Compound; Symmetry; System; Theory; Remark; NQCC of ¹¹⁵In [MHz]; Quadrupolar asymmetry parameter η_Q
bixbyite In2O3; Ia-3; molybdenum atom occupying an indium lattice site next to a magnesium atom occupying an indium lattice site, charge +1, spin 1/2, on the In site with 6 O at a mean 2.18 Å and the In site with 6 O at a mean 2.19 Å, about C1 symmetry, nucleus: In with 6 O at 2.12 to 2.29 Å, 3.34 Å from the atom with the most spin; HSE06 hybrid DFT; the sign means little, as η is near 1; -115; 0.95